r²SCAN+rVV10 on rescaled rev-vdW-DF2 geometries run on atomic phosphorus incorporated interstitially just below the (110)-oriented Rh surface, 1.6 P atoms/nm², most stable site 2.15 to 4.3 Å deep (remark: the same calculation in rev-vdW-DF2 missed its lab check on pure metals; metastable, as a structure with a displaced host atom lies lower) finished: phosphorus absorption energy (gas reference: PH₃ minus 3/2 H₂, negative for exothermic uptake) = 0.86 eV, energy relative to adsorbed P = 3.65 eV
PBE0-D3(BJ) run on gas-phase reaction HfCl3(OAc) → HfCl3 + OAc (remark: not checked against measurements) finished: bond dissociation enthalpy at 298 K = 522.1 kJ/mol, entropy of reaction, ΔS_rxn (T = 298 K, P = 1 bar) = 182 J/(mol K)
HSE06 on r²SCAN+rVV10 geometries run on gadolinium- and cerium-doped Pca2_1 ZrO₂ with the two dopants on 6.25% and 3.12% of the cation sites respectively and 1.56% of the O sites vacant for charge compensation, stress-free, one quasi-random Zr29Gd2CeO63 cell, lowest unconstrained path found for polarization reversal in 32 formula units (remark: 4f levels left out) finished: calculated bandgap (at the transition state) = 3.66 eV
r²SCAN (VASP) run on GaAs [F-43m], Ca on Ga's site at the coherent twin boundary on (111), a rotation twin, charge -1 finished: calcium Bader net charge at the nearest site to the fault plane = 1.4 e, d_min(Ca–As) at the site closest to the fault plane = 2.731 angstrom, off-center displacement of Ca at the site closest to the fault plane = 0.06 angstrom, Q_Bader(Ca), far from the fault = 1.4 e, minimum Ca–As distance far from the fault plane = 2.729 angstrom, off-center displacement of Ca far from the fault = 0.04 angstrom
LDA run on polar orthorhombic (Pca21) HfO2 with Mg on 6.25% of the cation sites and compensating vacancies on 3.12% of the O sites, (111) film at 0% biaxial strain, one quasi-random Hf30Mg2O62 cell, single domain, axis 1 the long one and 3 along the polarization as counted from fluorite (remark: not checked against measurements) finished: clamped-film piezoelectric coefficient d33,f along the film normal = -0.29 pm/V
rev-vdW-DF2 run on reaction MoCl5(g) + 5/2 H2(g) → Mo(s) + 5 HCl(g) (remark: this method missed its lab check, putting depositions too far uphill) finished: electronic energy change of the reaction, ΔE = 0.67 eV, reaction free energy at 200 °C with each gas at 1 bar = -0.34 eV, reaction free energy at 300 °C with each gas at 1 bar = -0.55 eV, reaction free energy at 400 °C with each gas at 1 bar = -0.76 eV
HSE06 ΔSCF on r²SCAN geometries run on m-HfO₂, Cuᵢ center, charge -1, atom: O with 1 Cu at 1.95 Å and 3 Hf at 2.14 to 2.18 Å, 2.0 Å from the defect (remark: such values missed their lab check) finished: oxygen 1s core-electron binding energy minus its value at the same site in the defect-free lattice = 0.20 eV, O 1s core-level shift with respect to the site-averaged pristine bulk value = -0.06 eV
PBEsol run on lanthanum adatom on the Si termination of ThSi₂-type LaSi₂(112), ideal cut, lowest-energy termination (remark: the same calculation in r2SCAN missed its lab check on pure metals' adatoms; this ideal face wouldn't be stable in equilibrium) finished: diffusion barrier Em perpendicular to [-110] = 1.14 eV, Ea of diffusion ⊥ [-110], formation energy included, stoichiometric crystal at 300 °C = 4.28 eV
HSE06 on r²SCAN geometries run on amorphous form of In₂O₃, In atom (neighbours O at 2.09, 2.14, 2.19, 2.19 and 2.64 Å; H at 1.85 Å; nearest metal In at 3.12 Å; 1.85 Å from the defect) at an O vacancy holding one H (charge +1; as H on metal; the missing O was bonded to 3 In; nearest metals In at 1.6 Å, In at 2.2 Å, In at 2.4 Å, In at 3.1 Å and In at 3.8 Å) (remark: such values missed their lab check, which had only other elements; a learned potential made the glass; includes a lasting rearrangement of the glass) finished: indium-115 quadrupolar coupling C_Q = -221 MHz, ηQ = 0.61
r²SCAN+rVV10 run on one sodium atom on an unsupported, defect-free hexagonal bilayer of SiO₂, where it lands, in a periodic sheet of 84 atoms finished: HOMO energy relative to the vacuum level on the atom's side = -2.51 eV, lowest unoccupied eigenvalue aligned to the electrostatic vacuum potential on the atom's side = -2.27 eV
RPBE on r²SCAN+rVV10 geometries run on MFM capacitor at 0 V (ferroelectric: Pca21 ZrO₂ (111), both electrodes: V-terminated VN (111)), 6 cation planes thick, rock-salt VN strained to fit the film, abrupt single-domain model, polarization counted from cubic fluorite (remark: not checked against measurements; the electrode is strained by up to 6.5%; an electrode reconstructed; the film became distorted at an interface) finished: out-of-plane electric field Ez inside the film (negative if antiparallel to P) = 1.9 MV/cm
ωB97X-D3(BJ) run on the gas-phase insertion SiHCl3 + SiH2 → SiH3SiCl3 finished: ΔSTS (298 K, 1 bar, singlet, step 2 of 2, vs. separated reactants) = -143.1 J/(mol K), ΔZPVE (TS minus isolated reactants, singlet PES, step 2 of 2) = 8.9 kJ/mol
CCSD(T)//ωB97X-D3(BJ) run on gas-phase dissociative electron attachment e⁻ + NEt3 → NEt2 + C2H5⁻, parent molecule: triethylamine (remark: not checked against measurements) finished: thermochemical reaction threshold ΔE(0 K) = 3.41 eV
LAK on r²SCAN geometries run on heavily aluminum-doped germanium (Fd-3m, 3.12% of sites substituted, 1.4×10²¹ cm⁻³), periodic array of neutral dopants, at the undoped r2SCAN lattice, no spin-orbit coupling, conduction band edge taken at L (remark: the same calculation in HSE06 missed its lab check) finished: calculated Δ(EC − EV) on doping for the host-like band edges = -0.008 eV
r²SCAN+rVV10 run on bilayer of α-In2Se3-type Ga2Se3 (fourfold side up) on α-In2Se3-type Ga2Se3 (fourfold side down) sliding from AbBcA BaCcB to AbBcA CbAaC stacking, sites lettered from the bottom, anions in capitals (remark: not checked against measurements) finished: 2D elastic stiffness c12 (single layer) = 38.6 N/m
ωB97M-V//ωB97X-D3(BJ) run on the gas-phase dissociative ionization e⁻ + ZrCl3(dmp) → ZrCl3 + dmp⁺ (rearranged) + 2 e⁻, dmp: 3-dimethylaminopropyl (remark: not checked against measurements) finished: thermochemical reaction threshold ΔE(0 K) = 8.71 eV
LDA run on tetragonal (P42/nmc) phase of ZrO₂ doped with Gd on 6.25% of cation sites, with 1.56% of the O sites vacant for charge compensation, clamped to the polar phase's (001) plane at +3% biaxial strain, in its own lowest orientation, one quasi-random Zr30Gd2O63 cell (remark: the same calculation in r2SCAN+rVV10 missed its lab check; the tetragonal cell is distorted, and is tetragonal only on average) finished: total energy difference with respect to the Pca2_1 ferroelectric film = -5.6 meV per formula unit
r²SCAN+rVV10//rev-vdW-DF2 run on Al(CH3)2Cl adsorbed on Al/Co-terminated CoAl(110) (remark: the same calculation in rev-vdW-DF2 missed its lab check on binding energies; some starts fell apart, so it may be short-lived; the slab's lower magnetic state isn't used) finished: harmonic Gibbs free energy of adsorption at 10 Pa and 200 °C = -0.40 eV, harmonic Gibbs free energy of adsorption at 10 Pa and 300 °C = -0.14 eV, harmonic Gibbs free energy of adsorption at 10 Pa and 400 °C = 0.12 eV
ωB97X-D3(BJ) run on gaseous Sn(NCO)4⁻, doublet, anion of: tetrakis(isocyanato)tin finished: shortest centre–ligand Sn–N bond distance = 2.050 angstrom, longest Sn(center)–N(ligand) distance = 2.173 angstrom, min ∠N-Sn-N = 93 deg, maximum N–Sn–N valence angle = 169 deg
B2GP-PLYP-D3(BJ)//ωB97X-D3(BJ) run on the gas-phase dissociative electron attachment e⁻ + MoCp2(OMe) → MoCp(OMe)⁻ + Cp (remark: not checked against measurements; spin-contaminated; an electronic state is unsure) finished: thermochemical reaction threshold ΔE(0 K) = 3.31 eV
ωB97M-V/SMD//B3LYP-D4 with 12 explicit outer waters run on [Ga(C₂H₈N₂)(OH)(H₂O)₃]2+ (solvent: water), octahedral, singlet, ligand bound by 2 amine N; ligand, in any protonation state: ethylenediamine finished: net intrinsic atomic orbital charge of the outer-sphere water molecules = 0.38 e
r2SCAN run on Ca interstitial in hydrogenated amorphous silicon nitride (a-SiN:H, 20 at.% H), charge 0, mean over cells (remark: the glass is a bond-switching model) finished: atoms-in-molecules charge of Ca at the migration TS = 1.59 e, M_tot (migration transition state) = 0 μB, distance from Ca to its nearest atom at the transition state of migration = 2.12 angstrom, deformation energy of the glass at the diffusion transition state = 6.23 eV
PBE0-D3(BJ)//ωB97X-D3(BJ) run on gas-phase ion-pair formation e⁻ + PhCF3 → C7H4F3⁺ (SMILES FC(F)(F)c1[c]cccc1) + H⁻ + e⁻, parent molecule: trifluoromethylbenzene (remark: not checked against measurements) finished: thermochemical reaction threshold ΔE(0 K) = 12.90 eV
LAK on r²SCAN geometries run on 0.781 at.% Te-substituted Ge (Fd-3m, impurity density 3.4×10²⁰ cm⁻³), periodic array of neutral dopants, at the undoped r2SCAN lattice, no spin-orbit coupling, conduction band edge taken at L (remark: not checked against measurements; its carriers are neither clearly free nor bound) finished: ΔEC on doping, lowest sublevel of the split edge = -0.331 eV, spectral weight of the lowest level of the split conduction band edge = 14 %, dopant-induced shift of the second-lowest CBM sublevel = -0.032 eV, spectral weight (split conduction band edge, 2nd-lowest level) = 77 %, 3rd-lowest CBM sublevel shift (doped minus undoped) = 0.213 eV, spectral weight of the third-lowest level into which the conduction band edge splits = 7 %
r²SCAN + SOC + Boltzmann transport with a constant mean free path run on full-Heusler Ni₂HfSn, r2SCAN structure (remark: the same calculation in r2SCAN missed its lab check) finished: Hall carrier concentration nH at 295 K (from the magnitude of the mean RH) = 1.96 ×10²² cm⁻³, μH/λ at 295 K (mean free path λ in nm) = 2.34 cm²/Vs
LDA run on (Nb, N) co-substituted perovskite SrTiO₃ (1 Nb on Ti sites and 1 N on O sites per 8 formula units), lowest arrangement found, stress-free, space group P1, pseudocubic axes a ≤ b ≤ c (remark: not checked against measurements; omits the quantum motion that keeps real SrTiO3 non-polar; includes local shifts around the defects) finished: average polar displacement of Ti along a = 0.032 angstrom, mean Ti polar displacement ⟨ub⟩ = 0.026 angstrom, mean polar off-centring of titanium along the c axis = 0.060 angstrom
LDA run on Ce-doped polar orthorhombic HfO₂ (Pca2₁) with Ce on 6.25% of cation sites, (111) film at 0% biaxial strain, one quasi-random Hf30Ce2O64 cell, single domain, axis 1 the long one and 3 along the polarization as counted from fluorite (remark: not checked against measurements) finished: elastic constant C44 = 93 GPa, elastic constant C55 = 95 GPa, elastic constant C66 = 135 GPa
optB88-vdW//r²SCAN+rVV10 run on amorphous Si₃N₄, surface groups: 4.3 NH₂/nm² + 4.3 NH/nm², bis(cyclopentadienyl)dihydridomolybdenum adsorbed, 1.16 nm² cell (remark: not checked against measurements; one patch of a glass that a learned potential made; the slab has a lower form) finished: molecular adsorption energy (negative if bound) = -0.96 eV
ωB97M-V//ωB97X-D3(BJ) run on gas-phase dissociative electron attachment e⁻ + Co(iPr-amd) → Co + iPr-amd⁻, iPr-amd: N,N'-diisopropylacetamidinato (remark: not checked against measurements) finished: thermochemical reaction threshold ΔE(0 K) = 1.37 eV
HSE06 run on monoclinic ZrO2 [P21/c], Ge on Zr's site next to a vacancy of O, in its lowest form at each charge (remark: not checked against measurements) finished: acceptor ionization energy (0/−) = 4.18 eV, dε(0/-1)/dP, referenced to the VBM = 3 meV/GPa, d[EC − ε(0/-1)]/dP = -6 meV/GPa
a collision-limit estimate on PBE0-D3(BJ) run on gas-phase reaction ReBr(CO)5 → Re(CO)5 + Br (remark: not checked against measurements) finished: upper-bound log10 k(p→∞) at 200 °C, with k in s⁻¹ = -15.8, upper-bound log10 k(p→∞) at 300 °C, with k in s⁻¹ = -10.1, upper-bound log10 k(p→∞) at 400 °C, with k in s⁻¹ = -6.1
RPBE ΔSCF on r²SCAN+rVV10 geometries run on Ru(0001)-(2×2) with 0.25 ML of O in hcp sites, N atom (bonded to 3 Si) of intact adsorbed trisilylamine, coverage 0.99 per nm² (remark: its lab check passed, but had no case like this; at best metastable, as a reacted form is lower) finished: N 1s core-electron binding energy (CEBE) from EF on a scale anchored to one measured line = 397.92 eV